optB88-vdW//rev-vdW-DF2 run on reaction [CH3][N]1[SiH]2[N]([CH3])[C]12[CH3]* → cyclo[C(CH3)(NCH3)N(CH3)SiH]* on Ni(111) (remark: not checked against measurements) finished: reaction energy (each species adsorbed separately) = 1.09 eV
harmonic transition-state theory on rev-vdW-DF2 run on reaction Al(CH3)2Cl* → Al(CH3)Cl* + CH3* on Al-terminated γ-TiAl(110) precovered with 3.7 CH3CH(CH3)O per nm², 1.37 nm² cell (remark: this method missed its lab check on clean surfaces' barriers; the layer rearranges into a higher form than its reference, and a lower one may exist; the search may have missed a lower arrangement of the layer; any barrier to entering the layer is left out; no saddle, as the path falls straight to the products; may be too fast, as any rise to the separated fragments isn't counted) finished: log10 of the reaction probability per collision from the gas (300 °C, if the layer doesn't block it) = -5.3
r2SCAN on r2SCAN+rVV10 geometries run on NH-terminated TiN(111) (1 ML of NH on the sites of the next N layer), surface N atom (bonded to 2 H and 3 Ti; donating 2 H bonds to N; 0.2 Å above the adsorbate-free surface's top heavy atom) beside intact adsorbed CO, coverage 1.08 per nm² (remark: an idealized termination; a bond of the surface opens) finished: Bader charge of N (ground state) = -1.46 e, Bader charge of N (with the core hole, counting its charge) = -1.36 e
DFT (r2SCAN) run on a-In-Zn-O (cation ratio In:Zn = 1:3), O atom (bonded to 2 In and 2 Zn at 1.92 to 2.28 Å), defect-free, quenched sample 6 (remark: such values missed their lab check; a learned potential made the glass) finished: quadrupole coupling C_Q of ¹⁷O = -2.48 MHz, field-gradient asymmetry η = 0.24
HSE06 on r2SCAN geometries run on AlSb (space group F4̄3m, No. 216), Sb-site S in the core of the 30° Sb-core Shockley partial, Burgers vector 1/6⟨112⟩, line along ⟨110⟩, glide plane (111), core structure: glide set, with its core atoms paired along the line, one defect per 17.5 Å of line (remark: not checked against measurements; includes the potential of a charged line, which depends on the cell) finished: transition level above the bulk valence band (+1/-1, at the core) = 0.28 eV
LC-ωPBE-D3(BJ)/SMD//B3LYP-D4 run on the aqueous cleavage of the Si-N bond of Si(OH)3-NHSiH3 (a cluster model of silicon nitride) by HF2⁻, no further explicit waters, etchant at 1 mol/L, associative path (remark: this method missed its lab check; with so few waters the barrier may be far off; ωB97M-V's Si-N barriers are far below those from measured etch rates) finished: Gibbs energy barrier at 25 °C (largest rise from the reactants or any minimum reached first) = 42.2 kJ/mol, log10 of the Eyring rate per bond in s⁻¹ (25 °C, 1 mol/L of etchant) = 5.4
DD-PBE0 run on interstitial H in amorphous In-Si oxide (In:Si = 14:1), mean over sites (remark: a learned potential made the glass; not checked against measurements) finished: lowest single-hop barrier (charge +1, the proton moves to another O) = 0.63 eV
LAK with a full core hole on r2SCAN geometries run on a-In-Zn-O (cation ratio In:Zn = 5:1), O atom (neighbours In at 2.09 Å (which has 6 O), In at 2.11 Å (6 O), In at 2.19 Å (5 O); 3.45 Å from the defect) at an O vacancy (charge 0; the missing O was bonded to 4 In; nearest metals In at 2.1 Å, In at 2.2 Å, In at 2.6 Å, In at 2.7 Å and Zn at 3.3 Å) (remark: such values missed their lab check; a learned potential made the glass; the structure isn't a minimum in HSE06) finished: shift of the onset of the O K-edge absorption (relative to the same atom without the defect) = -0.29 eV, shift of the centroid of the O K-edge absorption (relative to the same atom without the defect) = 0.35 eV
transition-state theory on RPBE with r2SCAN+rVV10's prefactor run on single adatom of Al at a step of type A (square microfacet) on Mg(0001) (remark: the same calculation in r2SCAN+rVV10 missed its lab check on barriers; the adatom is metastable, as it's lower once it enters or rearranges the surface) finished: rate per path of descending the step by a hop (25 °C) = 6.1e+06 s⁻¹, rate per path of descending the step by a hop (100 °C) = 7.7e+07 s⁻¹, rate per path of descending the step by a hop (250 °C) = 1.4e+09 s⁻¹, rate per path of descending the step by a hop (400 °C) = 6.9e+09 s⁻¹
rev-vdW-DF2//r2SCAN+rVV10 run on bulk ZnCl2 (space group Pna21), etch reaction ZnCl2(s) + 2 H(Me2amd)(g) → Zn(Me2amd)2(g) + 2 HCl(g) (Me2amd = N,N'-dimethylacetamidinate) (remark: only r2SCAN+rVV10 has a lab check's verdict) finished: overall reaction energy per atom removed = 2.57 eV
PBEsol on HSE06 geometries run on HfZrO4 (space group Pc), Y on Zr's site next to a vacancy of O, polar orthorhombic phase, Hf and Zr in alternate (001) planes, charge 0, spin 1/2, on the O site with 1 Hf and 2 Zr at a mean 2.11 Å, about C1 symmetry, nucleus: Hf with 7 O at 2.04 to 2.27 Å, 3.52 Å from the atom with the most spin finished: net spin on the atom (in its Voronoi cell) = 0.007 electrons
DFT (r2SCAN) run on added Sb atom in a-Ru₅₀Ta₅₀, relaxed from the largest voids, mean over sites (remark: a learned potential made the glass) finished: Bader charge of Sb (at the easiest hop's saddle) = -0.34 e, Bader volume of Sb (at the easiest hop's saddle) = 19.8 Å³, magnetic moment of Sb (at the easiest hop's saddle) = 0 μB, distance from Sb to its nearest atom (at the easiest hop's saddle) = 2.53 Å
DFT (PBEsol) run on Ti₅Si₃ (space group P6₃/mcm, No. 193), single Si self-diffusion hop by the vacancy mechanism, 3.88 Å jump with fractional vector 0, -0.39, 0.5 (remark: not checked against measurements; not relaxed in its magnetic state; the jump passes through an intermediate minimum) finished: energy barrier = 4.57 eV
HISS run on V_N–O complex near the Al₂O₃/Al₀.₂₅Ga₀.₇₅N(0001) interface, 1.5 Å into the Al0.25Ga0.75N from interface 1, the Ga face, (0001), of Al0.25Ga0.75N against Al2O3 (remark: one site in one model; a metastable level in HSE06; the same calculation in HSE06 missed its lab check) finished: transition level above valence band of Al0.25Ga0.75N (0/-1) = 4.03 eV
r2SCAN+rVV10//rev-vdW-DF2 run on conversion of the ring species cyclo[CCHCH(O)CHCH]* to cyclo[CCCHCH(O)CH]* with release of H* onto Rh(100) (remark: the same calculation in rev-vdW-DF2 missed its lab check) finished: activation barrier from the adsorbed reactant = 0.59 eV
HSE06 ΔSCF on r2SCAN+rVV10 geometries run on bare Cu2O(111), surface Cu atom (bonded to O, and to C of the adsorbate; 0.5 Å below the adsorbate-free surface's top heavy atom) beside intact adsorbed hexafluoroacetylacetone (enol), coverage 0.81 per nm² (remark: its lab check passed, but had no case like this; another termination may be more stable; the surface is metastable, as it has a lower form; includes a rearrangement of the slab; its calibration, in a metal, may not carry over; at best metastable, as a reacted form is lower; less sure for a transition metal in a compound) finished: core-level Cu 2p3/2 binding energy (from the vacuum level of the adsorbate-free surface, calibrated to one measured line) = 937.88 eV
PBEsol on HSE06 geometries run on AlN, Zr atom occupying an Al lattice site paired with a N vacancy defect, charge -1, spin 1/2, about Cs symmetry, nucleus: N with 4 Al at 1.87 to 1.95 Å, 3.52 Å from the atom with the most spin, mean of 2 alike (remark: the sign means little, as η is near 1) finished: quadrupole coupling eQVzz/h of ¹⁴N = 0.27 MHz
rev-vdW-DF2 run on the reaction HCHO* → CH2* + O* on Ir(111) precovered with 2.9 CH2CHCH2 per nm², 1.03 nm² cell finished: C-O distance in the transition state (breaking bond) = 2.21 Å, magnitude of the transition state's imaginary frequency (rigid slab) = 304 cm-1, net Bader charge on the adsorbate in the transition state = -0.78 e, zero-point correction to the forward barrier = -0.07 eV
rev-vdW-DF2 run on (101)-oriented alpha-cristobalite SiO₂ with 4.9 Q3 Si-OH surface sites per nm², band of the antisymmetric C-H stretch of CH3 bonded to N (the higher in wavenumber of 2 such; 2 modes per cell) at the reacting site before the step O-Hf(C5H5)(NMe2)(OH)* + H2O → O-Hf(C5H5)(OH)2* + HNMe2 (earlier: HfCp(NMe2)3 binds at O-H and loses NMe2 as HNMe2, then H2O replaces the grafted group's NMe2 with OH, releasing HNMe2), 1.6 nm² cell finished: mean length of the stretching bonds = 1.101 Å
DFT (PBEsol) run on OH-terminated amorphous InGaZnO₄ (6.9 OH nm⁻²), band of the scissor of CH2 bonded to C and N (mixed with the antisymmetric deformation of CH3 bonded to C; 2 modes per cell) at the reacting site before the step O-H* + O-SiH2(NEt2)* → (O)2SiH2* + HNEt2 (earlier: SiH2(NEt2)2 binds at O-H and loses NEt2 as HNEt2), 1.2 nm² cell (remark: not checked against measurements; one small patch, and a learned potential made the glass) finished: infrared intensity (per cell, field normal to the surface) = 9.2 km/mol
HSE06-D3(BJ)//r2SCAN+rVV10 run on ZnF₂(110) with one added ZnF₂ unit, ligand transfer F* + AlCl(CH3)2 → CH3* + AlFCl(CH3), which hands CH3 to the added Zn atom (originally bonded to 5 F), 1.65 nm² cell (remark: r2SCAN+rVV10 missed its lab check on barriers; a higher saddle may lie on the way; a more strongly bound state lies off this path; a surface atom is also pulled from its site) finished: overall barrier (largest rise from any state to a later one, desorption included) = 1.97 eV
r2SCAN+rVV10 run on bare (110)-oriented Mo, band of the rock of CH3 bonded to three Mo (mixed with the symmetric Mo-C stretch of CH3 bonded to three Mo; the lower in wavenumber of 2 such; one mode per cell) at the reacting site after the step GaMe3 → GaMe2* + Me*, 1.1 nm² cell (remark: the product may have lower forms) finished: share of the named motion in the band = 64 %
hybrid DFT (HSE06) run on InP, Kᵢ diffusion, path: the lowest for long-range travel, charge +1 (remark: the same calculation in r2SCAN missed its lab check) finished: migration volume (positive if pressure raises the barrier) = 6.5 Å³, slope of the migration barrier with tensile biaxial strain in the (001) plane = -26 meV/%, slope of the migration barrier with tensile strain under uniaxial stress along [110] (minimum over orientations) = -60 meV/%, slope of the migration barrier with tensile strain under uniaxial stress along [110] (maximum over orientations) = 34 meV/%
r2SCAN+rVV10 run on gallium and yttrium co-doped AlN, rocksalt phase, at 12.5% and 12.5% of the cation sites, respectively, stress-free, one quasi-random Al36Ga6Y6N48 cell finished: effective coordination number of Al = 5.7, mean bond length of Al = 2.051 Å, effective coordination number of Y = 5.9, mean bond length of Y = 2.255 Å, effective coordination number of Ga = 5.6, mean bond length of Ga = 2.098 Å
DFT (PBEsol) run on Mg/Si co-substituted AlN in the layered hexagonal phase, kept flat, with cation-site fractions of 8.33% and 8.33%, respectively, clamped to the wurtzite phase's (0001) plane at +3% biaxial strain, one quasi-random Al40Mg4Si4N48 cell (remark: not checked against measurements) finished: lattice constant a = 3.212 Å, lattice constant c = 4.258 Å
r2SCAN on r2SCAN+rVV10 geometries run on ruthenium (0001) bearing a complete H adlayer in the fcc positions, P atom (bonded to 3 Cl, and to Ru of the surface) of intact adsorbed PCl3, coverage 0.99 per nm² finished: Bader charge of P (ground state) = 1.71 e, Bader charge of P (with the core hole, counting its charge) = 0.73 e, adsorbate's gain of Bader electrons with the core hole (which overstates the charge transfer) = 1.04
DFT (r2SCAN) run on 4H-SiC (space group P6₃mc, No. 186), Mg atom occupying a Si lattice site paired with an O interstitial, 4H polytype, charge -1, Cs symmetry, local vibrational mode: the 2nd highest of 2, mostly of atoms other than the defect's O finished: harmonic wavenumber = 1014 cm-1, harmonic wavenumber (¹³C in place of ¹²C at a C 1.36 Å from the defect's O) = 984 cm-1
r2SCAN+rVV10 + harmonic transition-state theory on rescaled r2SCAN geometries and vibrations run on HfC (space group Fm3̄m, No. 225), Fᵢ diffusion, at rest F takes a site of C and pushes that atom out, under 1 bar of F2, as if the solution stayed dilute and no compound formed (remark: not checked against measurements; reaching this path from the most stable site may cost more) finished: log10 of the permeability in atoms/(m s) (100 °C) = -20.8, log10 of the permeability in atoms/(m s) (400 °C) = -3.4, log10 of the permeability in atoms/(m s) (800 °C) = 4.7
DFT (r2SCAN) run on Ga,V-codoped polar orthorhombic ZrO₂ (Pca2₁) with 9.38% Ga and 9.38% V on the cation sites, stress-free, one quasi-random Zr26Ga3V3O64 cell (remark: not checked against measurements; the polar phase is strongly distorted) finished: lattice constant a = 5.335 Å, lattice constant b = 5.021 Å, lattice constant c = 5.063 Å
HISS run on interstitial oxygen near the interfaces of SiO₂ with the two polar faces of Al₀.₂₅Ga₀.₇₅N, 5.7 Å into the amorphous SiO2 from interface 2, the N face, (000-1), of Al0.25Ga0.75N against SiO2, bonded to 1 O + 1 Si at charge +1, bonded to 1 Ga + 1 Si at charge -2, Fermi level at the VBM of Al0.25Ga0.75N, against O2 molecules (remark: one site in one model; includes a wider rearrangement of the stack; the defect moves or rebonds away from this site; not converged with the cell's size; its depth differs with its charge; not checked against measurements) finished: formation energy (charge -2) = 7.04 eV
RPBE on r2SCAN+rVV10 geometries run on zero-bias MIM junction of FE HfO₂(001) (Pca2_1) with Ag(111) on both sides, 8 cation planes thick, fcc Ag strained to fit the film, abrupt single-domain model, polarization counted from cubic fluorite (remark: not checked against measurements) finished: out-of-plane electric field in the film (negative if it opposes the polarization) = -0.2 MV/cm
r2SCAN+rVV10 run on fluorinated m-HfO₂(1̄11), F areal density 18.3 × 10¹⁴ cm⁻², ligand transfer F* + AlCl2(CH3) → Cl* + AlFCl(CH3), which hands Cl to a top Hf atom (originally bonded to 5 F and 3 O), 1.31 nm² cell (remark: this method missed its lab check on barriers; a higher saddle may lie on the way; a lower path may exist; a more strongly bound state lies off this path; other bonds change too; the barrier may be largely the molecule's release from another site; the starting site has a lower form; the surface is metastable, as it has a lower form) finished: overall barrier (largest rise from any state to a later one, desorption included) = 1.91 eV